Simulation summary

At the r²SCAN level, CaAg5In (I-4m2) shows an interband ε2 (0.5 eV) of 104, an interband ε2 (0.75 eV) of 58, an interband ε2 (1 eV) of 40, an interband ε2 (1.25 eV) of 38, an interband ε2 (1.5 eV) of 19 and an interband ε2 (2 eV) of 7.6.
According to r2SCAN+rVV10, ordered Hf0.75Ti0.25Se2 (R-3m) has a volume of 25.1 Å³ per atom.
According to r2SCAN+rVV10, Ba7 In2 N2 Sb1 (Cmmm) has a mean Bader basin volume (Ba) of 29.6 Å³, a mean Bader basin volume (In) of 48.2 Å³, a mean Bader basin volume (Sb) of 58.5 Å³ and a mean Bader basin volume (N) of 19.2 Å³.
According to r²SCAN, Se4 V3 (C2/m) has an elastic constant (C11) of 140 GPa, an elastic constant (C12) of 36.8 GPa, an elastic constant (C13) of 38.3 GPa, an elastic constant (C22) of 124 GPa, an elastic constant (C23) of 43.3 GPa and an elastic constant (C33) of 152 GPa.
At the r²SCAN level, Mn1 Mo2 N1 Sn1 (P4/mmm) shows an absorption of a small sphere in water (400 to 700 nm) of 15 μm²/μm³ and an absorption of a small sphere in water (700 to 1350 nm) of 4.5 μm²/μm³.
According to r2SCAN+U, Cu1 O6 W1 Zn2 (P1) has a magnetic moment of 0.00 μB per atom.
According to r²SCAN, Ca1 P1 Pd3 (P4/nmm) has a colour CIELAB (L*) of 77, a colour CIELAB (a*) of -3, a colour CIELAB (b*) of 1 and a colour CIELAB (C*) of 3.
At the r2SCAN+rVV10 level, Bi1 In2 Mn1 Se6 (C2/c) shows an elastic constant (C46) of 4.2 GPa.
According to r²SCAN, As2 La1 Rh1 (R-3m) has a field gradient Vzz (As) of 1.41 ×10²¹ V/m², a field gradient's asymmetry (As) of 0.00, a quadrupole coupling size (As) of 10.6 MHz and a highest NQR line (As) of 5.31 MHz.
According to r²SCAN, cubic Laves phase Au2Bi has an elastic constant (C11) of 137 GPa, an elastic constant (C12) of 97.9 GPa and an elastic constant (C44) of 25.5 GPa.
According to r²SCAN, Cu1 Ga1 Mn1 Zn1 (F-43m) has an absorption of a small sphere in water (400 to 700 nm) of 19 μm²/μm³ and an absorption of a small sphere in water (700 to 1350 nm) of 7.7 μm²/μm³.
According to r2SCAN+U, B2 Ba2 Mn1 O6 (C2/m) has an elastic constant (C11) of 187 GPa, an elastic constant (C12) of 95.3 GPa, an elastic constant (C13) of 35.4 GPa, an elastic constant (C22) of 234 GPa, an elastic constant (C23) of 58.1 GPa and an elastic constant (C33) of 98.8 GPa.